Simulation summary

hydroxylated monoclinic ZrO2(001), with 7.5 bridging OH per nm², after adsorbing 1.9 HCl per nm², 1.07 nm² cell by rev-vdW-DF2//r²SCAN+rVV10 => change in the vacuum level from the unmodified surface, with potentials aligned deep in the slab 0.51 eV
initially bare 4H-SiC(11-20), after adsorbing 11.2 HF per nm², 1.07 nm² cell by HSE06//r²SCAN+rVV10 (remark: a rebuilt layer, which a real surface needn't reach; r2SCAN+rVV10 missed its lab check on level shifts) => change in the vacuum level from the unmodified surface, with potentials aligned deep in the slab 1.01 eV